Calculated properties

According to PBEsol, orthorhombic Cs<sub>2</sub>MgZnAg<sub>2</sub>Se<sub>4</sub> (C222) has a direction-averaged optical dielectric constant of 5.522 and a polarization-averaged long-wavelength refractive index of 2.350.
At the LDA level, monoclinic Y<sub>5</sub>InN<sub>6</sub> (P2/m) ((010) in-plane biaxial strain of +2.4%) shows a theoretical VBM–CBM gap of 0.47 eV.
At the PET-MAD-S 1.6 (machine-learned potential) level, monoclinic MgAgGaTe<sub>3</sub> (Cm) (remark: without LO-TO splitting) shows an ω<sub>max</sub>(Γ) of 269 cm^-1.
At the HSE06 level, rhombohedral FrRuF<sub>6</sub> (R-3) shows an atomic volume of 20.3 A^3/atom.